Computed values

Formula  Space group  System  Theory  Remark  Result
coesite (silicon(IV) oxide)  C2/c  N-on-O substitution  the study of a defect (r²SCAN, against HSE06's band edges)  -  defect formation enthalpy at mid-gap EF under the growth conditions most favourable to the defect 2.25 eV
BaCuGa  Pnma  (211) surface  r²SCAN  -  surface formation energy 0.61 J/m^2
dicobalt germanide (Co2Ge)  Cmcm  -  r²SCAN  -  volume 11.7 Å³ per atom
Ba5Fe5In2O48S12  P-1  -  r²SCAN+U  -  ρ_calc 3.93 g cm⁻³; energy relative to competing phases 36 meV/atom
AuNa3O3 (111)  P42/mnm  -  r²SCAN  may be polar  surface formation energy 0.85 J/m^2
LiMnS2 (110)  C2/m  -  r²SCAN  -  surface formation energy 0.32 J/m^2
HfLa2O5  C2/c  -  HSE  -  formation energy per atom -3.59 eV atom⁻¹
AlAs4In3  R3m  -  the study of doping limits (r²SCAN, against HSE06's band edges)  -  lowest Fermi level attainable by p-type doping, referenced to the VBM -0.51 eV; n-type pinning energy below the CBM -0.90 eV